- amorphous HfO2 with 6.7 OH per nm², reaction HfI4 → HfI4* (between the inhibitors) at a full inhibitor layer of (dimethylamino)trimethylsilane (bound by SiMe3(NMe2) + H* → SiC3H9* + C2H7N; 2.5 per nm²), less one molecule per cell,, 1.19 nm² cell, gas at 10 Pa: transition-state theory on r²SCAN+rVV10 (remark: not checked against measurements; a higher saddle may lie on the way; a lower path may exist; from a constrained structure, not a true saddle; one patch of a glass that a learned potential made; the top may be a constrained point on the way into the layer; with estimated vibrations) log10 of the forward prefactor in s⁻¹ at 250 °C, with the adsorbed state as the initial state 12.8, log k (base 10, k in s⁻¹) for the surface reaction from the adsorbed state at 250 °C 3.2
- bare TiN(100) surface, reaction [CH3O3S]* + MoCl5 → Cl* + [CH3O3S]MoCl4* at a full inhibitor layer of methanesulfonic acid (bound by MeSO3H → CH3SO3* + ½ H2; 5.6 per nm²), 1.78 nm² supercell: optB88-vdW//r²SCAN+rVV10 (remark: not checked against measurements; from a constrained structure, not a true saddle) apparent barrier (transition state vs. separated reactants) 3.61 eV